Simulation summary

## fcc-Rh(111)/bcc-Mo(110)/fcc-Rh(111) double interface enclosing 7 atomic planes of Mo, listed from the bottom up, matched at 6:5:6 surface cells, strained by up to 3%, each crystal's close-packed rows turned from the last one's by 19° then 19°, the two leads twinned
DFT-PBEsol results
remark: the same calculation in r2SCAN missed its lab check; an idealized interface
adhesion energy of the Mo/upper Rh interface: 5.14 J/m^2

## sigma-5 (210)[001] symmetric tilt grain boundary in fcc Ir with Mn impurity, substituting on the most compressed Ir site, one solute atom per 0.83 nm²
DFT-r2SCAN results
remark: this method missed its lab check
segregation energy relative to a substitutional site in bulk Ir (negative = favorable segregation): -0.04 eV

## aqueous conversion of [Ce(C3H2O4)(H2O)8]⁺ (tricapped trigonal prismatic, doublet, ligand bound by 1 carboxyl O) to [Ce(C3H2O4)(H2O)5]⁺ (capped trigonal prismatic, doublet, ligand bound by 2 carboxyl O), balanced by liquid water; ligand, in any protonation state: malonate
PBE0-D3(BJ)/SMD//B3LYP-D4 with no outer waters results
remark: not checked against measurements
ΔG°(25 °C): -13.2 kJ/mol

## the reaction CO2* → CO* + O* on Rh(111) precovered with 9.9 CO per nm², 1.01 nm² cell
optB88-vdW//rev-vdW-DF2 results
remark: the same calculation in rev-vdW-DF2 missed its lab check on clean surfaces' barriers; the barrier may be too high, as the path starts above the reactants' lowest state
transition-state energy relative to the adsorbed reactant: 1.41 eV
Ea of the reverse step, with the products adsorbed apart as the reference: 1.11 eV
ETS relative to the gas-phase reactant: 1.06 eV
transition-state destabilisation relative to the clean surface, both energies referenced to the gas (positive = less stable): 0.76 eV

## 180° polarization domain wall on the (010) plane of orthorhombic Hf₀.₅Zr₀.₅O₂ (space group No. 29, Pca2_1), with the tetragonal pattern reversed and the polar layers in register, which is locally Pbca, cations ordered in planes that alternate along c, at -3% biaxial strain across the polar axis
DFT-PBEsol results
remark: not checked against measurements
change in polarization across the wall, with oxygen crossing the cation plane: 130.2 μC cm⁻²

## clean C54-TiSi₂(001) with adsorbed AlCl₃, coverage 0.64 per nm², intact
optB88-vdW results
remark: not checked against measurements; the thin slab distorts; the surface is metastable, as it has a lower form; at best metastable, as a reacted form is lower in r2SCAN+rVV10; a bond of the surface opens
adsorption energy E_ads, with ½ E(Al₂Cl₆) as the adsorbate reference: -2.30 eV

## bare Pt(111), reaction HfCl4 → HfCl3* + Cl*, 1.07 nm² cell, gas at 10 Pa
transition-state theory on rev-vdW-DF2//r2SCAN+rVV10 results
remark: this method missed its lab check on sticking probabilities; its electronic state is in doubt; the product can fall back, so it assumes a further step that takes 1 s
log10 of the net rate per site in s⁻¹ at 150 °C, for this reaction in the absence of competing ones: 0.4
log10 of the net rate per site in s⁻¹ at 250 °C, for this reaction in the absence of competing ones: 0.4
log10 of the net rate per site in s⁻¹ at 350 °C, for this reaction in the absence of competing ones: -1.2
log10 of the net rate per site in s⁻¹ at 450 °C, for this reaction in the absence of competing ones: -2.7

## gaseous TaCl4(NHtBu)⁻, doublet, anion of: (tert-butylamido)tetrachlorotantalum
ωB97X-D3(BJ) results
most positive spin population of an individual chlorine atom from Hirshfeld analysis: 0.07
Hirshfeld spin population on the tert-butylamido ligand: 0.07

## alpha-quartz SiO₂, substitutional phosphorus impurity at the silicon site adjacent to an interstitial hydrogen atom, charge -1, spin 1/2, about C1 symmetry, nucleus: P with 1 H at 1.44 Å and 4 O at 1.67 to 1.77 Å, part of the defect and with the most spin
DFT-HSE06 results
remark: this charge is never the stable one; the isotropic part lacks core polarization
³¹P A-tensor principal component of least magnitude: 2391 MHz
intermediate-magnitude principal value of the ³¹P hyperfine tensor: 2401 MHz
³¹P principal hyperfine coupling constant (largest in magnitude): 2847 MHz

## Ru(C₂H₅)(ads) → Ru(ads) + C₂H₅(ads) on Ru(101̄5)
rev-vdW-DF2 results
remark: this method missed its lab check
transition-state energy relative to the adsorbed reactant: 0.49 eV

## V_Al on the Al-terminated (111) surface of CsCl-type NiAl, ideal cut, lowest-energy termination
DFT-r2SCAN results
remark: this method missed its lab check on pure metals' adatoms; this ideal face wouldn't be stable in equilibrium
barrier height for migration: 1.20 eV
Q (E_f + Em) for the stoichiometric crystal at 300 °C: 1.69 eV

## isolated neutral Ga–Mo diatomic system, lowest electronic state found, spin-unrestricted
scalar-relativistic r2SCAN results
expectation value of the S² operator with the atoms 0.3 Å apart: 0.76
expectation value of the S² operator with the atoms 0.35 Å apart: 0.76
expectation value of the S² operator with the atoms 0.4 Å apart: 0.77
expectation value of the S² operator with the atoms 0.45 Å apart: 0.76
expectation value of the S² operator with the atoms 0.5 Å apart: 0.75
expectation value of the S² operator with the atoms 0.6 Å apart: 0.76

## 3C-SiC [F4̄3m], silicon monovacancy adjacent to an interstitial hydrogen atom, 3C polytype, charge 0, spin 3/2, about C3v symmetry, nucleus: Si with 4 C at 1.88 to 1.89 Å, 4.61 Å from the atom with the most spin, mean of 3 alike
DFT-HSE06 results
remark: a state with opposed spins is lower; not HSE06's ground state; the isotropic part lacks core polarization
isotropic part of the ²⁹Si hyperfine tensor: -1.97 MHz
silicon-29 dipolar hyperfine coupling constant (A∥ − A_iso)/2: -0.46 MHz

## isolated neutral Al–W diatomic system, lowest electronic state found
scalar-relativistic r2SCAN results
energy of the highest occupied orbital at an internuclear distance of 0.6 Å: -4.04 eV
energy of the highest occupied orbital at an internuclear distance of 0.7 Å: -3.72 eV
energy of the highest occupied orbital at an internuclear distance of 0.8 Å: -3.69 eV
energy of the highest occupied orbital at an internuclear distance of 0.9 Å: -3.87 eV
energy of the highest occupied orbital at an internuclear distance of 1 Å: -4.18 eV
energy of the highest occupied orbital at an internuclear distance of 1.1 Å: -4.07 eV

## Si(111), with one H on each top Si atom, etch step (*Si)3SiH + H2O2(g) → (*Si)3Si(OH) + H2O(g) (H2O2 replacing H), 1.15 nm² cell
RPBE//r2SCAN+rVV10 results
remark: not checked against measurements
overall reaction energy, separated reactants to separated products: -3.87 eV

## amorphous InGaZnO₄ (a-InGaZnO₄), 11 O atoms (those within 4 Å of the defect) at an O vacancy (charge 0; the missing O was bonded to 3 In and 1 Ga; nearest metals Ga at 1.4 Å, In at 1.9 Å, In at 2.2 Å, In at 2.6 Å and Ga at 3.4 Å)
DFT-r2SCAN results
remark: not checked against measurements; a learned potential made the glass
initial-state ⟨EB(defect) − EB(no defect)⟩ for the O 1s level of the same atoms: 0.00 eV